Q: What does GGA-PBEsol give for ilmenite O3SnZn?
A: The static permittivity is 14.4.

Q: What does MACE-MPA-0 (machine-learned potential) give for NiSi (space group Pmmn) (remark: doubtful: it relaxed to a cell whose proportions differ from the given one's by over 8%)?
A: The energy of formation is -0.46 eV per atom.
When NiSi (Pnma) is measured, the formation enthalpy is -20.5 kcal/mol, or -0.444 eV/atom (298 K).

Task: estimate the r2SCAN+SOC result for a (0001) slab of hexagonal Si2Ta (13.2 Å thick film) (remark: doubtful: it includes the strain energy of another functional's geometry).
Answer: surface energy 2.51 J/m²

Q: What does GGA-PBEsol give for the neutral oxygen vacancy (next to 1 Al and 3 Ga) in AlGaO3 (space group Cm) (supercell size: 30 atoms, reference: pure elements)?
A: The defect formation energy is 4.97 eV.

Q: What does r2SCAN+rVV10 give for a neutral In vacancy (site 3 of 4) in Sc3In4GaBAl3N12 (space group P3) (24-atom cell, from the pure elements)?
A: The defect formation energy is 6.20 eV.

Q: What does GGA-PBE give for HfO8Si2Sn (space group P-1)?
A: The energy of formation is -2.49 eV per atom.

Task: estimate the rigid-ion Morse (force field) result for BaSrZrTiO6 (space group F-43m).
Answer: elastic Debye temperature 556.8 K

Q: What does r2SCAN meta-GGA give for a nitrogen atom occupying a carbon lattice site in AlCNbTi (space group P-6m2) (25% N-doped)?
A: The density of states within about 0.4 eV of the Fermi level is 0.353 states/eV per atom.